Simulation summary

crystal & symmetry & system & functional & remark & result \\
\hline
Ti & P6$_{3}$/mmc & growth-type intrinsic stacking fault (I1) on (0001), compressed by 3% perpendicular to the plane, with the work term for that constant stress included & r2SCAN & not checked against measurements & fault energy per unit area 217 mJ/m² \\
hexagonal La$_{2}$O$_{3}$ & P$\bar{3}$m1 & oxygen-site vacancy, charge -1, spin 1/2, on the O site with 6 La at a mean 2.73 Å, about C3v symmetry, nucleus: La with 6 O at 2.37 to 2.85 Å, 3.72 Å from the atom with the most spin, mean of 3 alike & r²SCAN on HSE06 geometries & hardly checked against measurements for such a metal; this charge is never the stable one; the defect's images may have set the spin's place; the orbital term is left out, and may be large; the isotropic part lacks core polarization & isotropic hyperfine constant a$_{iso}$ of ¹³⁹La 18.8 MHz; axial component T of the ¹³⁹La A-tensor (A∥ = a$_{iso}$ + 2T) 5.84 MHz \\
the gas-phase ion-pair formation e⁻ + BMe(OH2) → B(OH2)⁻ (as loosely held pieces) + CH3⁺ + e⁻ & - & - & CCSD(T)//ωB97X-D3(BJ) & not checked against measurements & thermodynamic energy threshold E$_{thr}$ at 0 K 8.02 eV \\
In-Zn-O in the amorphous phase (In:Zn at. ratio 5:1) & - & In atom (bonded to 6 O at 2.09 to 2.34 Å), quenched structure 1, no defects & LAK on r²SCAN geometries & such values missed their lab check, which had only other elements; a learned potential made the glass & ¹¹⁵In quadrupolar coupling constant C_Q -157 MHz \\
pristine TiN(100) & - & reaction IiPr → C9H15N2* + H* (by C-H scission, with the H going to the surface's N; IiPr = 1,3-diisopropylimidazol-2-ylidene), surface cell area 1.16 nm² & optB88-vdW//r²SCAN+rVV10 & r2SCAN+rVV10 missed its lab check on barriers; crowded by its periodic images & transition-state energy relative to the adsorbed state 1.19 eV; saddle-point energy relative to the isolated reactants -0.61 eV \\
BN & F$\bar{4}$3m & nitrogen-site vacancy, charge +2, spin 1/2, about Td symmetry, nucleus: B with 4 N at 1.55 to 1.57 Å, 2.57 Å from the atom with the most spin, mean of 12 alike & HSE06 & in a test radical the isotropic part was over 25% off the all-electron value & boron-11 hyperfine tensor eigenvalue closest to zero 1.81 MHz; intermediate-magnitude principal value of the ¹¹B hyperfine tensor 1.85 MHz; ¹¹B principal hyperfine component A$_{zz}$ (largest in magnitude) 3.85 MHz; core-polarization correction to the ¹¹B Fermi-contact hyperfine coupling -0.15 MHz \\
the reaction Mo(CH2CHCH2)(Cp)* → Mo(Cp)* + CH2CHCH2* on Mo(110) & - & - & rev-vdW-DF2 & - & Mo-C bond length in the transition state (breaking bond) 3.00 angstrom; imaginary frequency of the transition state (magnitude, rigid slab) 103 cm-1; q$_{Bader}$(ads) at the TS -0.92 e; zero-point energy correction to the forward activation energy 0.00 eV \\
loss of one H atom from adsorbed CH$_{3}$CH$_{2}$CHCH$_{2}$ to the Ru(10$\bar{1}$5) surface, leaving CH$_{3}$CHCHCH$_{2}$* and H* & - & - & harmonic transition-state theory on optB88-vdW//rev-vdW-DF2 & the same calculation in rev-vdW-DF2 missed its lab check on barriers & log10(k$_{f}$/s⁻¹) at 200 °C 12.3; log10(k$_{f}$/s⁻¹) at 300 °C 12.5; log10(k$_{f}$/s⁻¹) at 400 °C 12.7; log₁₀(k_−1/s⁻¹), reverse step, per site with θ = 1 for each reacting adsorbate, T = 300 °C 6.2; base-10 logarithm of the reactive sticking coefficient at 300 °C 0.0 \\
Li$_{5}$Ni$_{3}$N$_{3}$ & P$\bar{6}$2m & - & PBEsol + Boltzmann transport & the same calculation in r2SCAN missed its lab check & ρ$_{a}$(295 K), phonon-limited 54.0 μΩ-cm; ρ$_{c}$(295 K), phonon-limited 1.10 μΩ-cm; orientationally averaged phonon-limited resistivity at 295 K 3.17 μΩ-cm \\
the gas-phase ligand exchange Co(CH2CHCH2)(CO)3 + Al(CH3)2Cl → CoCl(CO)3 + Al(CH2CHCH2)(CH3)2 & - & - & PBE0-D3(BJ)//ωB97X-D3(BJ) & not checked against measurements & 298 K reaction enthalpy 88.8 kJ mol⁻¹ \\
TaF$_{5}$ + HCOOH → Ta(HCOO)F$_{4}$ + HF protolysis transition state in the gas phase & - & S = 0 pathway & ωB97X-D3(BJ) & - & imaginary frequency ν‡ (absolute value) 171 cm-1; total Hirshfeld charge of the reactant 1 fragment -0.01 e \\
gas-phase reaction [InBr3]2 → 2 InBr3 & - & - & r²SCAN-D4//PBE0-D3(BJ) & - & dissociation enthalpy at 298 K 110.8 kJ mol⁻¹ \\
Ge & Fd$\bar{3}$m & (111)[11$\bar{2}$] shear with a fixed superimposed hydrostatic pressure of 8 GPa, other stresses relaxed to their hydrostatic values, stress and strain in excess of the hydrostatic preload & r2SCAN & - & length of the most stretched Ge–Ge bond at 17.5% shear strain 2.415 angstrom; length of the most stretched Ge–Ge bond at 21% shear strain 2.419 angstrom; length of the most stretched Ge–Ge bond at 24.5% shear strain 2.424 angstrom; length of the most stretched Ge–Ge bond at 28% shear strain 2.430 angstrom \\
Ta & Im$\bar{3}$m & P replacing Ta at the coherent twin interface with (112) twin plane, after in-plane rigid-body translation from the ideal configuration & RPBE on r²SCAN geometries & not checked against measurements; the reference site may not be converged & segregation energy at the site closest to the fault plane (negative = bound) -0.263 eV; minimum segregation energy among sites near the fault, negative if attractive -0.402 eV \\
one Ru interstitial in organosilicate glass (SiCOH) with one CH3 per Si & - & charge state q = +2, electron chemical potential at midgap, average over the cells' most stable sites & DD-PBE0 on r²SCAN geometries & not checked against measurements; the glass is a bond-switching model & solution energy with a gas-phase Ru atom as reference 0.65 eV \\
SiH$_{4}$ adsorbed on Si(100)-(2×1) with one OH and one H per dimer, all OH on the same side of the row & - & non-dissociative adsorption, θ = 0.85 nm⁻² & CCSD(T)-corrected RPA+rSE//r²SCAN+rVV10 & not checked against measurements & adsorption energy, negative when adsorption is favourable -0.25 eV \\
4H-SiC & P63mc & interstitial Mg, 4H polytype, charge +2 & PBEsol & from a small supercell, whose images affect the defect strongly & Mg–C interatomic distance (3 closest C neighbours) 2.02 angstrom; Mg–C bond-stretching force constant (3 nearest C neighbours) 8.1 eV/Å²; Mg–Si interatomic distance (3 closest Si neighbours) 2.24 angstrom; Mg–Si bond-stretching force constant (3 nearest Si neighbours) 12.2 eV/Å²; 4th to 6th shortest Mg–C interatomic distance 2.38 angstrom; k$_{stretch}$(Mg–C) for the 4th–6th nearest C 0.1 eV/Å² \\
a shorted capacitor of wurtzite Al0.67Sc0.33N (0001) between Rh(110) electrodes & - & 8 cation planes thick, ordered alloy with zigzag chains of the rarer cation, fcc Rh strained to fit the film, abrupt single-domain model & TASK on r²SCAN+rVV10 geometries & the same calculation in HSE06 missed its lab check; the electrode is strained by up to 5.0% & n-type Schottky barrier with polarisation pointing away from the interface 2.40 eV; Φ$_{n}$ (P pointing toward the interface) 1.38 eV; Schottky barrier for holes Φ$_{Bp}$ (P away from the contact) 1.29 eV; hole injection barrier at the electrode to which the polarization points 2.31 eV \\
the gas-phase dissociative ionization e⁻ + CrH2 → CrH + H⁺ + 2 e⁻ & - & - & B2GP-PLYP-D3(BJ)//ωB97X-D3(BJ) & not checked against measurements & thermodynamic energy threshold E$_{thr}$ at 0 K 15.52 eV \\
clean amorphous InGaZnO$_{4}$ surface & - & C atom (bonded to O, and to O and Ga of the surface) of intact adsorbed CO, adsorbate coverage of 0.86 per nm² & HSE06 ΔSCF on r²SCAN+rVV10 geometries & not checked against measurements; one small patch, and a learned potential made the glass; a bond of the surface opens & ΔE$_{B}$(C 1s) relative to O-bonded C in CO gas -3.45 eV \\
aqueous conversion of [Co(C2H4NO2)(H2O)4]⁺ (octahedral, quartet, ligand bound by 1 O on N and 1 carbonyl O, protonated at amide N) to [Co(C2H4NO2)(H2O)3]⁺ (trigonal bipyramidal, quartet, ligand bound by 1 O on N and 1 carbonyl O, protonated at amide N) & - & balanced by liquid water; ligand, in any protonation state: acetohydroxamate & LC-ωPBE-D3(BJ)/SMD//B3LYP-D4 with no outer waters & not checked against measurements & change in standard Gibbs free energy at 25 °C 3.3 kJ mol⁻¹ \\
non-crystalline In–Ga–Zn oxide with [In]:[Ga]:[Zn] = 1:2:1 & - & In atom (neighbours O at 2.06, 2.10, 2.11, 2.25 and 2.25 Å; nearest metal Zn at 3.14 Å), quenched structure 3, no defects & HSE06 ΔSCF on r²SCAN geometries & not checked against measurements; a learned potential made the glass & core-electron binding energy shift ΔCEBE of In 3d from the In mean in the defect-free film 0.00 eV \\
non-crystalline In–Ga–Zn oxide with [In]:[Ga]:[Zn] = 1:3:2 & - & H atom (neighbours Zn at 1.61 Å (which has 3 O), In at 2.06 Å (4 O); nearest O at 2.35 and 2.45 Å) at interstitial H (charge -1; as H on metal; nearest metals Zn at 1.6 Å, In at 2.1 Å, Ga at 2.4 Å, Ga at 3.1 Å and Ga at 3.2 Å) & HSE06 on r²SCAN geometries & such values missed their lab check, which had only other elements; a learned potential made the glass; usually not the lowest form at this charge; includes a lasting rearrangement of the glass & nuclear quadrupole coupling constant C_Q of ²H 0.059 MHz; quadrupolar asymmetry 0.53 \\
two-atom system of uncharged C and Ag in free space & - & collision: head-on, energy: CM frame, electronic state: lowest found & scalar-relativistic LDA & not checked against measurements & distance of closest approach at 1 eV 1.440 angstrom; distance of closest approach at 3 eV 1.368 angstrom; distance of closest approach at 10 eV 1.220 angstrom; distance of closest approach at 30 eV 1.031 angstrom; distance of closest approach at 100 eV 0.808 angstrom; distance of closest approach at 300 eV 0.618 angstrom \\